First-principles data

According to r2SCAN+rVV10, the cadmium cobalt oxide CdCo₂O₄ (Fd-3m, cubic) has a ΔHf of -1.36 eV per atom.
According to r2SCAN+U with 5 eV on Ni, the (10-3) face of sodium nickel oxide Na₂Ni₃O₅ (P-1, triclinic) (on: cation, u: Ni 5) has an energy change upon CO adsorption on a metal or metalloid ion of -0.37 eV, an energy change upon H₂O adsorption on a metal or metalloid ion of -0.70 eV and a relative energy of adsorption ΔEad(CO) − ΔEad(H₂O) at a surface metal or metalloid ion of 0.33 eV.
At the DFT (r2SCAN) level, As₅GeZr₃ (Pm, monoclinic) shows a ΔHf of -0.92 eV per atom.
At the r2SCAN+rVV10 level, the (010) face of zirconium tin telluride ZrSnTe₄ (Cmc2₁, orthorhombic) shows a surface energy γ of 0.18 J m-2.
At the hybrid DFT (HSE06) level, Bi2Te2O7 (C2/m) shows a ΔHf of -1.04 eV per atom.
At the DFT-PBEsol level, the (111) surface of V5GeSi2 (I4/mcm) shows a work function Φ of 4.25 eV.
At the the study of a defect (r2SCAN, against HSE06's band edges) level, a vanadium dopant on an yttrium site in yttrium scandium oxide Y₃ScO₆ (Ia-3, cubic) shows an energy of formation of the defect with the Fermi energy at the gap centre, in the growth limit that favours it of 0.71 eV.
According to DFT (r2SCAN), BiGeKTe₃ (P3m1, trigonal) has a mean atomic volume of 33.7 Å^3/atom.